Formula  System  Theory  Remark  Result
(CH$_3$)$_3$CNH$_2$(ad) on a Ru(0001) slab preloaded with 1.9 C5H4Et groups per nm²  simulation cell of 1.59 nm² in the surface plane  r²SCAN+rVV10//rev-vdW-DF2  the same calculation in rev-vdW-DF2 missed its lab check on clean surfaces  binding energy to the surface (negative if bound) -1.18 eV
adsorbed NH$_3$ on Mo(110) with preadsorbed N(CH$_3$)$_2$ at 4.5 per nm²  simulation cell of 1.12 nm² in the surface plane  r²SCAN+rVV10//rev-vdW-DF2  the same calculation in rev-vdW-DF2 missed its lab check on clean surfaces; the layer rearranges into a higher form than its reference, and a lower one may exist  binding energy to the surface (negative if bound) -0.56 eV; ΔΔE_ads vs. clean surface (positive = weaker binding) 0.65 eV
AlMe2Cl adsorbed on bare α-Al2O3(0001)  non-dissociative adsorption, θ = 0.73 nm⁻²  RPBE-D3//r²SCAN+rVV10  not checked against measurements; counts from the monomer, though the vapour can be largely dimers  ΔE$_{ads}$ (negative means binding) -3.88 eV
SiMe4 adsorbed on hydroxylated monoclinic HfO2(-111), with 2.3 terminal OH and 2.3 bridging OH per nm²  non-dissociative adsorption, θ = 0.76 nm⁻²  RPBE-D3//r²SCAN+rVV10  not checked against measurements  ΔE$_{ads}$ (negative means binding) -0.57 eV
SiO adsorbed on Ir(111)  -  r²SCAN+rVV10//rev-vdW-DF2  the same calculation in rev-vdW-DF2 missed its lab check  binding energy to the surface (negative if bound) -3.49 eV; E$_f$ [H$_2$O(g)/SiH$_4$(g)/H$_2$(g) reference] -1.74 eV
SiCl$_4$ adsorbed on diamond(100)-(2×1) with one H on each dimer atom  non-dissociative adsorption, θ = 0.99 nm⁻²  rev-vdW-DF2//r²SCAN+rVV10  not checked against measurements  ΔE$_{ads}$ (negative means binding) -0.30 eV
InMe3 adsorbed on hydroxylated monoclinic ZrO2(-111), with 4.5 bridging OH per nm²  coverage 0.75 per nm², intact  ωB97M-V//r²SCAN+rVV10  not checked against measurements; a bond of the surface opens  ΔE$_{ads}$ (negative means binding) -1.42 eV
octafluorocyclobutane adsorbed on 4H-SiC(0001), with one OH on each top Si atom  non-dissociative adsorption, θ = 1.02 nm⁻²  HSE06-D3//r²SCAN+rVV10  not checked against measurements; an idealized termination  ΔE$_{ads}$ (negative means binding) -0.26 eV
SiH(NMe2)3 adsorbed on a free monolayer of MoS2, with one top S in 16 missing  coverage 0.72 per nm², intact  HSE06-D3//r²SCAN+rVV10  not checked against measurements; the gap nearly closes, so it's sensitive to the cell and method  ΔE$_{ads}$ (negative means binding) -0.96 eV
CH$_2$-adsorbed α-quartz SiO$_2$ (0001) surface, 9.7 geminal silanol groups/nm²  non-dissociative adsorption, θ = 0.70 nm⁻²  r²SCAN+rVV10  this method missed its lab check; at best metastable, as a reacted form is lower in r2SCAN+rVV10  ΔE$_{ads}$ (negative means binding) -0.78 eV
Al(N(CH3)2)Cl2 adsorbed on Al-terminated θ-CuAl2(001)  -  rev-vdW-DF2  this method missed its lab check  binding energy to the surface (negative if bound) -2.28 eV; E$_{form}$ (ref. Al(s), CH$_4$(g), NH$_3$(g), HCl(g), H$_2$(g)) -2.82 eV
SiCl(CH$_3$)$_3$_ads on copper (111)  -  RPBE//rev-vdW-DF2  the same calculation in rev-vdW-DF2 missed its lab check  binding energy to the surface (negative if bound) 0.33 eV; E$_{form}$ using CH$_4$, SiH$_4$, HCl and H$_2$ gases as references 0.42 eV
C2H5SH adsorbed on the clean TiN(100) surface  non-dissociative adsorption, θ = 0.86 nm⁻²  vdW-DF2  the same calculation in r2SCAN+rVV10 missed its lab check  ΔE$_{ads}$ (negative means binding) -0.64 eV
Sn(NMe2)4 adsorbed on bare Rh(111)  non-dissociative adsorption, θ = 1.01 nm⁻²  r²SCAN+rVV10  this method missed its lab check; partly dissociated, with a bond stretched by over 18%; at best metastable, as a reacted form is lower in r2SCAN+rVV10  ΔE$_{ads}$ (negative means binding) -4.47 eV
WI4 adsorbed on Si-terminated tetragonal WSi2(112)  -  rev-vdW-DF2  this method missed its lab check; the surface itself rearranges; some starts fell apart, so it may be short-lived  binding energy to the surface (negative if bound) -3.86 eV; reaction energy of formation from solid tungsten, gaseous HI and gaseous H$_2$ -4.02 eV
SOCl2 adsorbed on bare anatase TiO2(101)  coverage 0.86 per nm², intact  HSE06-D3//r²SCAN+rVV10  not checked against measurements  ΔE$_{ads}$ (negative means binding) -0.91 eV
H2S adsorbed on β-Si3N4(0001) with 6.0 F and 6.0 NH per nm²  coverage 0.67 per nm², intact  ωB97M-V//r²SCAN+rVV10  not checked against measurements  ΔE$_{ads}$ (negative means binding) -0.31 eV
BCl$_3$ on a suspended single layer of WS$_2$  non-dissociative adsorption, θ = 0.72 nm⁻²  rev-vdW-DF2//r²SCAN+rVV10  not checked against measurements  ΔE$_{ads}$ (negative means binding) -0.34 eV
AlMe3 adsorbed on bare Si(111), with adatoms and rest atoms (2×2)  non-dissociative adsorption, θ = 0.65 nm⁻²  ωB97M-V//r²SCAN+rVV10  the same calculation in r2SCAN+rVV10 missed its lab check; counts from the monomer, though the vapour can be largely dimers; at best metastable, as a reacted form is lower in r2SCAN+rVV10  ΔE$_{ads}$ (negative means binding) -1.16 eV
MoOCl$_4$ adsorbate on a tetragonal MoSi$_2$(112) slab with Si termination and a pre-existing H adlayer of 7.3 atoms nm⁻²  simulation cell of 1.24 nm² in the surface plane  optB88-vdW//rev-vdW-DF2  the same calculation in rev-vdW-DF2 missed its lab check on clean surfaces; the layer rearranges into a higher form than its reference, and a lower one may exist  binding energy to the surface (negative if bound) -2.34 eV
Zn adatom on W(110)  -  r²SCAN+rVV10//rev-vdW-DF2  the same calculation in rev-vdW-DF2 missed its lab check  binding energy to the surface (negative if bound) -1.99 eV; E$_f$ vs. bulk Zn -0.32 eV
iPrOH adsorbed on Ge(100)-(2×1), with one Cl on each dimer atom  non-dissociative adsorption, θ = 0.78 nm⁻²  r²SCAN+rVV10  not checked against measurements  ΔE$_{ads}$ (negative means binding) -0.41 eV
adsorbed SiH$_2$I$_2$ on the clean p(2×2)-reconstructed Si$_{0.5}$Ge$_{0.5}$(100) surface with buckled dimers  non-dissociative adsorption, θ = 0.82 nm⁻²  HSE06-D3//r²SCAN+rVV10  the same calculation in r2SCAN+rVV10 missed its lab check; one random arrangement of the alloy; at best metastable, as a reacted form is lower in r2SCAN+rVV10  ΔE$_{ads}$ (negative means binding) -1.08 eV
HN(CH3)2 adsorbed on Si-terminated MnP-type RhSi(011) (axes b < a < c)  -  r²SCAN+rVV10//rev-vdW-DF2  the same calculation in rev-vdW-DF2 missed its lab check  binding energy to the surface (negative if bound) -1.79 eV; E$_f$ [CH$_4$(g)/NH$_3$(g)/H$_2$(g) reference] 0.32 eV
NH3 adsorbed on AlN(0001), with NH2 on three in four of the top Al atoms and NH3 on the rest  non-dissociative adsorption, θ = 1.00 nm⁻²  RPA+rSE@PBEsol//r²SCAN+rVV10  not checked against measurements; the slab has an unscreened polarization field  ΔE$_{ads}$ (negative means binding) -0.23 eV
SiCl$_2$ adsorbate on a Ni/Si-terminated NiSi(010) slab (bulk axes b < a < c)  -  rev-vdW-DF2  this method missed its lab check  binding energy to the surface (negative if bound) -2.65 eV; E$_f$ [HCl(g)/SiH$_4$(g)/H$_2$(g) reference] -2.85 eV
CF4 adsorbed on fluorinated wurtzite ZnO(10-10), with 11.9 F per nm²  coverage 0.75 per nm², intact  rev-vdW-DF2//r²SCAN+rVV10  not checked against measurements; the surface is metastable, as it has a lower form  ΔE$_{ads}$ (negative means binding) -0.19 eV
SiO adsorbed on Ru/Si-terminated CsCl-type RuSi(110)  -  RPBE//rev-vdW-DF2  the same calculation in rev-vdW-DF2 missed its lab check; a pose that displaces a surface atom is lower  binding energy to the surface (negative if bound) -1.61 eV; E$_f$ [H$_2$O(g)/SiH$_4$(g)/H$_2$(g) reference] -0.26 eV